Calculations on the (110) surface of Mn-Au-Zn compound MnAuZn₂ (P4/mmm, no. 123) (film thickness 3.9 Å) with DFT (LDA) yield a density of states within about 0.2 eV of the Fermi level of 0.648 states/eV per atom, a spin polarisation near the Fermi level of -55.39 % and a largest spin moment on one atom of 3.675 μB.